DFT results

Within DFT (PBEsol), α-zinc pyrovanadate (at 4.5 GPa) is found to have a hole effective mass (harmonic mean over directions) of 2.504 m0. Within r2SCAN meta-GGA, Bi2ZnO4 (space group C2/m) is found to have a hole effective mass (harmonic mean over directions) of 1.148 m0. NaBrF2 (space group R-3m) (at 5 GPa) was studied in DFT-LDA, where its hole effective mass (harmonic mean over directions) equals 0.871 m0. C9H6AuClN3PS3 (space group P-1) (at 4 GPa) was studied in rVV10, where its hole effective mass (harmonic mean over directions) equals 1.469 m0. InYCO (space group P6_3mc) was studied in r2SCAN meta-GGA, where its hole effective mass (harmonic mean over directions) equals 0.532 m0 and its median photon energy hν for optical transitions equals 5.126 eV. Within r2SCAN+D3(BJ), gallium monosulfide (GaS) (space group R-3m) is found to have a hole effective mass (harmonic mean over directions) of 0.459 m0. Within r2SCAN+D4, beta-acetonitrile (ethanenitrile) (at 3 GPa) is found to have a hole effective mass (harmonic mean over directions) of 1.397 m0. SiSSe (space group P21/c) (-2% uniaxial strain along [001]) was studied in DFT-LDA, where its hole effective mass (harmonic mean over directions) equals 1.472 m0, its energy difference ΔE with respect to the unstrained lattice equals 1.709 meV per atom and its longitudinal stress in uniaxial tension (+) or compression (−) equals -0.916 GPa. CuKRb2Cs2Sb2 (space group R-3m) was studied in r2SCAN meta-GGA (remark: doubtful), where its hole effective mass (harmonic mean over directions) equals 1.821 m0. Within BEEF-vdW, LuNaTe2 (space group P6_3/mmc) is found to have a hole effective mass (harmonic mean over directions) of 0.344 m0. Within WC, Ga3BP4 (space group Amm2) is found to have a hole effective mass (harmonic mean over directions) of 0.228 m0. Within MS1, AgCs2Br7 (space group I4/mmm) (remark: doubtful) is found to have a hole effective mass (harmonic mean over directions) of 0.791 m0. V3Ta3N10 (space group Amm2) was studied in LAK, where its hole effective mass (harmonic mean over directions) equals 0.497 m0. Within DFT (PBEsol), Sn2ZnMgP4O16 (space group C2/m) (under biaxial strain of +3% in the (001) plane, other dimensions fixed) is found to have a hole effective mass (harmonic mean over directions) of 2.440 m0, an energy difference ΔE with respect to the unstrained lattice of 16.73 meV per atom and a mean in-plane stress σ_∥ (positive = tensile) of 7.741 GPa. Within TASK, ordered Mg0.25Zn0.75Po (space group P-43m) is found to have a hole effective mass (harmonic mean over directions) of 0.176 m0. Within r2SCAN meta-GGA, B2Al5P7 (space group R3m) is found to have a hole effective mass (harmonic mean over directions) of 0.381 m0. Within r2SCAN meta-GGA, CaAl2Te4 (space group I422) (+1% biaxial strain in the (110) plane) (remark: doubtful) is found to have a hole effective mass (harmonic mean over directions) of 0.523 m0. C6H10INO2 (space group P-1) (at 2 GPa) was studied in r2SCAN+D3(BJ) (remark: doubtful), where its hole effective mass (harmonic mean over directions) equals 2.879 m0. HgN6 (space group P2_1/c) was studied in rev-vdW-DF2, where its hole effective mass (harmonic mean over directions) equals 2.401 m0. thallium lead triiodide (TlPbI3) (space group Cmcm) ((001) biaxial strain, ε = +1.2%) was studied in LAK (remark: doubtful), where its hole effective mass (harmonic mean over directions) equals 0.787 m0. IrNiCsCl6 (space group P312) was studied in PBEsol+SOC (remark: doubtful), where its hole effective mass (harmonic mean over directions) equals 7.276 m0. Within DFT (PBEsol), Li7SbO6 (space group R3) (remark: doubtful) is found to have a hole effective mass (harmonic mean over directions) of 4.544 m0. Within MGGAC, SnSSe (space group Ima2) (remark: doubtful) is found to have a hole effective mass (harmonic mean over directions) of 0.858 m0. Within r2SCAN meta-GGA, post-aragonite SrCO3 (space group Pmmn) (remark: doubtful) is found to have a hole effective mass (harmonic mean over directions) of 1.705 m0.